Formula & Space group & System & Functional & Remark & Defect formation energy [eV] \\
\hline
CuGa4AlO8 & F-43m, #216 & neutral hydrogen interstitial (H_i), 28-atom supercell, referenced to the pure elements & r2SCAN & doubtful: a missing or small moment may come from starting with too little spin, or none & 1.6 \\
Zn2Cr3GaSe8 & R-3m, #166 & neutral selenium vacancy (V_Se) (next to 3 Cr and 1 Zn), 28-atom supercell, referenced to the pure elements & LDA & not the ground state; doubtful: it includes the strain energy of another functional's geometry & 2.9 \\